r2SCAN ΔSCF on r2SCAN+rVV10 geometries predicts that a Hf atom (in C6H17HfN2O; bonded to 2 N and O, and to 2 O of the surface) of the adsorbed product of the step O-Hf(NEtMe)3* + H2O → O-Hf(NEtMe)2(OH)* + HNEtMe (earlier: Hf(NEtMe)4 binds at O-H and loses NEtMe as HNEtMe) on monoclinic HfO$_{2}$(-111) hydroxylated to 2.3 bridged and 2.3 terminal OH groups/nm² (coverage 0.76 per nm²) (remark: its lab check passed, but had no case like this; the product may have lower forms; less sure for a transition metal in a compound) has a Hf 4f7/2 binding energy shift relative to the substrate peak of -0.52 eV, a Hf 4f7/2 BE shift from the substrate line (initial-state part only) of -0.65 eV and a screening component of the substrate-referenced hafnium 4f7/2 binding-energy shift of 0.13 eV.